First-principles data

| Crystal | Case | Method | Remark | r$_{min}$(Ba–F), charge state q = +3 [Å] | off-center displacement of Ba (charge state +3) [Å] | r$_{min}$(Ba–F), charge state q = +1 [Å] | off-center displacement of Ba (charge state +1) [Å] | r$_{min}$(Ba–F), charge state q = 0 [Å] | off-center displacement of Ba (charge state 0) [Å] |
|---|---|---|---|---|---|---|---|---|---|
| rhombohedral AlF$_3$ | aluminum-site barium | hybrid DFT (HSE06) | this charge state isn't settled | 2.43 | 1.41 | 2.35 | 0.49 | 2.35 | 0.75 |